## CO2 (P42/mnm)
LDA results
remark: doubtful: it includes the strain energy of another functional's geometry
energy per atom referenced to the Pa-3 structure: 5.64 meV per atom

## CTe2 (Pbcn)
SCAN+rVV10 results
energy per atom referenced to the Pa-3 structure: 1.00 meV per atom

## cubic MoO2 (Fm-3m, #225)
MACE-MPA-0 (machine-learned potential) results
energy per atom referenced to the Pa-3 structure: 0.70 meV per atom

## fluorite-type SiO2 (Fm-3m)
MACE-MPA-0 (machine-learned potential) results
energy per atom referenced to the Pa-3 structure: 583.9 meV per atom